Calculated properties

formula; space group; functional; remark; result
CaMg₂S₃; P3̄m1, no. 164; r2SCAN; -; "ε_inf 4.86; ionic contribution to the dielectric constant 8.89; refractive index n 2.21; Δn 0.008; electronic zero-frequency reflectivity R(0) 0.141; electronic polarizability 15.6 Å³ per formula unit"
Ba₃Rh₂RuO₉; R3m, no. 160; HSE06; -; "ε_inf 8.68; refractive index n 2.95; Δn 1.551; electronic zero-frequency reflectivity R(0) 0.243; electronic polarizability 35.7 Å³ per formula unit"
ZnTiF₆; Fm3̄m, no. 225; HSE06; -; "ε_inf 2.23; refractive index n 1.49; Δn 0.000; electronic zero-frequency reflectivity R(0) 0.039; electronic polarizability 8.08 Å³ per formula unit"
Ag₃SnF₇; Cm, no. 8; HSE06; -; "ε_inf 2.66; refractive index n 1.63; Δn 0.008; electronic zero-frequency reflectivity R(0) 0.057; electronic polarizability 13.3 Å³ per formula unit"
SrNiP₂O₇; P2₁/c, no. 14; r2SCAN+U and HSE06; -; "ε_inf 2.74; ionic contribution to the dielectric constant 4.23; refractive index n 1.66; Δn 0.021; electronic zero-frequency reflectivity R(0) 0.061; electronic polarizability 12.1 Å³ per formula unit"
KGd(CO₃)F₂; Fddd, no. 70; HSE06; -; "ε_inf 2.54; refractive index n 1.59; Δn 0.106; electronic zero-frequency reflectivity R(0) 0.052; electronic polarizability 8.61 Å³ per formula unit"
WF5; C2/c; r2SCAN+U+rVV10 and HSE06; -; "ε_inf 2.46; ionic contribution to the dielectric constant 3.51; refractive index n 1.57; Δn 0.084; electronic zero-frequency reflectivity R(0) 0.049; electronic polarizability 6.15 Å³ per formula unit"
V₄Co₅As₅; I4̄, no. 82; r2SCAN; -; "ε_inf 22.8; ionic contribution to the dielectric constant 10.7; refractive index n 4.77; Δn 0.018; electronic zero-frequency reflectivity R(0) 0.427; electronic polarizability 42.0 Å³ per formula unit"
Ba₂Sc₂O₅; C2/c, no. 15; r2SCAN; -; "ε_inf 3.70; ionic contribution to the dielectric constant 12.7; refractive index n 1.92; Δn 0.075; electronic zero-frequency reflectivity R(0) 0.100; electronic polarizability 17.9 Å³ per formula unit"
CsSiB₃O₇; Pna2₁, no. 33; HSE06; -; "ε_inf 2.36; refractive index n 1.54; Δn 0.050; electronic zero-frequency reflectivity R(0) 0.045; electronic polarizability 12.1 Å³ per formula unit"
Sr₃ZrF₁₀; Cmcm, no. 63; r2SCAN; has imaginary modes; "ε_inf 2.37; refractive index n 1.54; Δn 0.030; electronic zero-frequency reflectivity R(0) 0.045; electronic polarizability 14.5 Å³ per formula unit; ωLO,max 597 cm⁻¹"
LiZnPS₄; I4̄, no. 82; r2SCAN; -; "ε_inf 4.53; ionic contribution to the dielectric constant 2.72; refractive index n 2.13; Δn 0.018; electronic zero-frequency reflectivity R(0) 0.130; electronic polarizability 19.3 Å³ per formula unit"